## MgC20N2F28 in P-1, (001) surface
r²SCAN+rVV10 results
surface energy per unit area: 0.10 J m⁻²

## AgGe$_{2}$SbTe$_{4}$ in Pm
hybrid DFT (HSE06) results
computed band-gap energy: 0.00 eV

## MgZn2S3 in Imm2
hybrid DFT (HSE06) results
net magnetic moment μ: 0.00 μB/atom

## TaVC in P3m1
r²SCAN+rVV10 results
shear modulus: 127 GPa
E-modulus: 327 GPa

## BN in P6$_{3}$/mmc
r²SCAN+rVV10 results
m$_{h}$* along the lightest direction: 0.74 m_e
maximum eigenvalue of the hole effective-mass tensor: 1.48 m_e
abs(E$_{v}$↑ − E$_{v}$↓): 0.00 eV
vertical energy spacing from the valence band edge to the next band below: 0.79 eV

## tetragonal Sr3CoON2 in #123
hybrid DFT (HSE06) results
computed E$_{g}$^dir: 2.39 eV
computed E$_{gap}$ with SO coupling: 2.16 eV

## Hg4CdTeS4 in I-4m2, face: (1 1 10)
r²SCAN+rVV10 results
relative surface area of the {1 1 10} family on the equilibrium crystal shape (ECS): 24.5 %

## NiV$_{11}$O$_{18}$ in P1
DFT (r2SCAN) results
enthalpy of formation: -2.56 eV/atom